First-principles data

r2SCAN meta-GGA predicts that an O atom (bonded to 2 Ga and 1 Zn; to 1 In, 2 Ga and 1 Zn without the defect; 3.78 Å from the defect) at interstitial H (charge +1; as a hydroxyl; nearest metals In at 2.6 Å, In at 2.7 Å, In at 2.8 Å, Ga at 2.8 Å and In at 3.0 Å) in a-InGaZnO (In:Ga:Zn = 3:1:1) (remark: such values missed their lab check; a learned potential made the glass) has a ¹⁷O NMR quadrupolar coupling parameter C_Q of 4.85 MHz and a η (EFG) of 0.28.
ωB97M-V//ωB97X-D3(BJ) gives the electron-attachment-induced fragmentation of vapor-phase GeCl(OH)$_{3}$ into Ge(OH)$_{3}$⁻ and neutral Cl (remark: not checked against measurements) a thermochemical threshold at 0 K of 1.55 eV.